DFT results

formula & space group & theory & result \\
\hline
Ga4AlSb5 & R3m & PET-MAD-S 1.6+D3(BJ) (machine-learned potential) & VRH shear modulus G 28.13 GPa; E$_{Hill}$ 71.41 GPa; elastic stiffness constant C$_{11}$ 94.70 GPa; elastic stiffness constant C$_{12}$ 32.70 GPa; elastic stiffness constant C$_{13}$ 27.09 GPa; elastic stiffness constant C$_{33}$ 101.4 GPa \\
ordered Hf$_{1.5}$Zr$_{0.5}$Sn & P-4m2 & HSE12s & computed bandgap energy 0.0 eV \\